First-principles data

At the DFT-r2SCAN level, tetragonal TaTiMoRh (P4mm) shows an intrinsic resistivity at 300 K of 20 micro-ohm cm.
At the DFT-PBEsol level, AlZr3 (P63/mmc) shows an intrinsic resistivity at 300 K of 55 micro-ohm cm. As measured, AlZr3 (Pm-3m) has a resistivity of 93 μΩ cm (293 K).
At the DFT-PBEsol level, orthorhombic Ti3Ru (Cmcm) shows an intrinsic resistivity at 300 K of 36 micro-ohm cm.
At the DFT-r2SCAN level, tetragonal V2Ni2GeSi (P4mm) shows an intrinsic resistivity at 300 K of 34 micro-ohm cm.
At the DFT-PBEsol level, tetragonal BaPdSi3 (I4mm) shows an intrinsic resistivity at 300 K of 21 micro-ohm cm.
At the DFT-PBEsol level, tetragonal ScZr3Sn2 (P-4m2) shows an intrinsic resistivity at 300 K of 63 micro-ohm cm.
At the DFT-PBEsol level, trigonal Zr3Hf2AlC2 (P3m1) (on the lattice of Zr3Ta2AlC2) shows an intrinsic resistivity at 300 K of 36 micro-ohm cm.
According to DFT-PBEsol, tetragonal Nb3B2 (P4/mbm) (on the lattice of V3B2) has an intrinsic resistivity at 300 K of 5 micro-ohm cm.
At the DFT-r2SCAN level, trigonal RhAg (P-3m1) shows an intrinsic resistivity at 300 K of 11 micro-ohm cm.
According to DFT-PBEsol, NbZrTa2Si2 (Fmm2) (on the lattice of HfZrTa2Si2) has an intrinsic resistivity at 300 K of 37 micro-ohm cm.
According to DFT-PBEsol, hexagonal AlRh6Si4 (P-6m2) has an intrinsic resistivity at 300 K of 45 micro-ohm cm.
According to DFT-PBEsol, rhombohedral MgGa5 (R32) has an intrinsic resistivity at 300 K of 17 micro-ohm cm.
At the DFT-PBEsol level, orthorhombic W3NbC4 (Amm2) shows an intrinsic resistivity at 300 K of 15 micro-ohm cm.
According to DFT-r2SCAN, ZrIr2Pt (P4/mmm) has an intrinsic resistivity at 300 K of 9 micro-ohm cm.
At the DFT-r2SCAN level, hexagonal Rh (P6_3/mmc) (-1% biaxial strain in the (0001) plane) shows an intrinsic resistivity at 300 K of 7 micro-ohm cm. In experiments on unstrained Rh (fcc, Fm-3m), the resistivity is 4.51 μΩ cm (293 K).
At the DFT-r2SCAN level, orthorhombic NiSbSe (Pmn2_1) shows an intrinsic resistivity at 300 K of 24 micro-ohm cm.